Simulation summary

1. gaseous VCp(OH)⁺, cation of: (cyclopentadienyl)(hydroxo)vanadium: ωB97M-V//ωB97X-D3(BJ) multiplicity of the most stable spin state 3
2. gaseous Ir(N(CH3)2)Cl2: ωB97M-V//ωB97X-D3(BJ) lowest-energy spin multiplicity 1
3. gaseous Rh(NH2)2Cl: ωB97M-V//ωB97X-D3(BJ) lowest-energy spin multiplicity 1
4. gaseous WH2Br3: ωB97M-V//ωB97X-D3(BJ) lowest-energy spin multiplicity 2
5. gaseous Ir(SiH2Cl)Cl4: ωB97M-V//ωB97X-D3(BJ) (remark: a species has a lower, rearranged form) lowest-energy spin multiplicity 3
6. gaseous Cr(CO)4(CNMe)⁻, anion of: tetracarbonyl(methyl isocyanide)chromium: ωB97M-V//ωB97X-D3(BJ) multiplicity of the most stable spin state 2
7. gaseous Mo(SiCl3)Br3: ωB97M-V//ωB97X-D3(BJ) lowest-energy spin multiplicity 3
8. gaseous Ir(C2H5)Cl3I: ωB97M-V//ωB97X-D3(BJ) lowest-energy spin multiplicity 1
9. gaseous Mo(NCMe)2, name: bis(acetonitrile)molybdenum: ωB97M-V//ωB97X-D3(BJ) multiplicity of the most stable spin state 3
10. gaseous Ru(SiHCl2)F4: ωB97M-V//ωB97X-D3(BJ) (remark: a species has a lower, rearranged form) lowest-energy spin multiplicity 4